| Compound | Space group | Method | Result |
|---|---|---|---|
| AgGa₂Sn₂ | P4/mbm | DFT (r2SCAN) | ρ × λ (worst axis) 12.1 ×10⁻¹⁶ Ω m² |
| Sc₄IrZn₃ | P4/mmm | DFT (r2SCAN) | ρ × λ (worst axis) 16.7 ×10⁻¹⁶ Ω m² |
| Ca₂Ni₃Sn₂ | Pmma | DFT (r2SCAN) | ρ × λ (worst axis) 70.7 ×10⁻¹⁶ Ω m² |
| Gd₅Pd₂O₁₂ | C2/m | DFT (r2SCAN) | ρ × λ (worst axis) 207 ×10⁻¹⁶ Ω m²; transport spin polarization 100 % |
| Ti6Ni5Rh | C2/m | DFT (r2SCAN) | ρ × λ (worst axis) 22.7 ×10⁻¹⁶ Ω m²; transport spin polarization 15 % |
| HfTaIr₂ | P4/mmm | DFT (r2SCAN) | ρ × λ (worst axis) 11.1 ×10⁻¹⁶ Ω m² |
| CaSc₂Au₃ | P4/mmm | DFT (r2SCAN) | ρ × λ (worst axis) 22.4 ×10⁻¹⁶ Ω m² |
| V₅W₅Mo₂ | C2/m | DFT (r2SCAN) | ρ × λ (worst axis) 9.10 ×10⁻¹⁶ Ω m² |
| Sc3CuAl3Ge2 | P-62m | DFT (r2SCAN) | ρ × λ (worst axis) 26.3 ×10⁻¹⁶ Ω m² |
| Mg₁₂Ga₆Sn | R3̄ | DFT (r2SCAN) | ρ × λ (worst axis) 15.6 ×10⁻¹⁶ Ω m² |
| La₂NiCuBi₄ | P4̄m2 | r2SCAN+rVV10 | ρ × λ (worst axis) 60.2 ×10⁻¹⁶ Ω m² |
| Er₂Ni₃Si₅ | Ibam | DFT (r2SCAN) | ρ × λ (worst axis) 35.7 ×10⁻¹⁶ Ω m² |
| Ca4RhP | P4/mmm | DFT (r2SCAN) | ρ × λ (worst axis) 33.0 ×10⁻¹⁶ Ω m²; transport spin polarization 4 % |
| Sc₂Ti₄Sn₃C₃ | C2/c | DFT (r2SCAN) | ρ × λ (worst axis) 38.5 ×10⁻¹⁶ Ω m² |
| BaPdP₂ | Cmcm | DFT (r2SCAN) | ρ × λ (worst axis) 61.3 ×10⁻¹⁶ Ω m² |
| Zr₂Ni₃Ge | P6₃/mmc | DFT (r2SCAN) | ρ × λ (worst axis) 26.4 ×10⁻¹⁶ Ω m² |